Simulation summary

According to BEEF-vdW, orthorhombic GeSiCSn(010) (Pmm2) (5.6 Å film) (remark: doubtful: it includes the strain energy of another functional's geometry) has a surface energy σ of 1.04 J/m^2.
At the BLYP level, cubic Zn$_{2}$NiRh(110) (Fm-3m) (6.2 Å film) (remark: doubtful: it includes the strain energy of another functional's geometry) shows a surface energy σ of 1.34 J/m^2.
According to HSE06, the (110) surface of La2RhSn4 (Amm2) (8.1 Å film) (remark: doubtful: it includes the strain energy of another functional's geometry) has a surface energy σ of 1.00 J/m^2.
At the HSE12+SOC level, the (10-10) surface of Hf2VN3 (P-3m1) (10.8 Å film) (remark: doubtful: it includes the strain energy of another functional's geometry) shows a surface energy σ of 2.25 J/m^2.
According to HISS, tetragonal BiTi$_{2}$Hf$_{2}$Sb(100) (I4mm) (5.9 Å film) (remark: doubtful: it includes the strain energy of another functional's geometry) has a surface energy σ of 1.77 J/m^2.
At the HSE06 level, the (100) surface of Na2CdTiO4 (I-4) (5.1 Å film) shows a surface energy σ of 0.73 J/m^2.
At the MS1 level, the (110) surface of Ge2SnTe4 (C2/m) (15.5 Å film) (remark: doubtful: it includes the strain energy of another functional's geometry) shows a surface energy σ of 0.19 J/m^2.
At the EAM (force field) level, hexagonal Al$_{3}$Ti$_{4}$(0001) (P6$_{3}$/m) (11.2 Å film) shows a surface energy σ of 1.07 J/m^2.